{"formula": "Rb2ZnS2", "sg": "Ibam", "xc": "PBEsol", "remark": "doubtful", "direction-averaged hole mass mh (harmonic mean) [m0]": 1.746}
{"formula": "LiIrSi2O6", "sg": "R3", "xc": "AM05", "remark": "doubtful", "direction-averaged hole mass mh (harmonic mean) [m0]": 3.015}
{"formula": "GaAu2LaO4", "sg": "C2/m, No. 12", "xc": "r2SCAN", "remark": "doubtful", "direction-averaged hole mass mh (harmonic mean) [m0]": 0.656}
{"formula": "V2SnO6", "sg": "C2/c", "xc": "r2SCAN", "direction-averaged hole mass mh (harmonic mean) [m0]": 0.368}
{"formula": "PtPd2La3Li3Si3", "sg": "Imm2, No. 44", "case": "on the lattice of Li3Sc3Pd2PtSi3", "xc": "AM05", "remark": "doubtful", "direction-averaged hole mass mh (harmonic mean) [m0]": 0.478}
{"formula": "ScPS2Se2", "sg": "P1, No. 1", "xc": "LDA", "direction-averaged hole mass mh (harmonic mean) [m0]": 1.056}
{"formula": "CH4N2O", "sg": "P2_12_12, No. 18", "xc": "rVV10", "remark": "doubtful", "direction-averaged hole mass mh (harmonic mean) [m0]": 3.132}
{"formula": "CuNaC2", "sg": "P4/mmm, No. 123", "xc": "MGGAC", "direction-averaged hole mass mh (harmonic mean) [m0]": 1.641}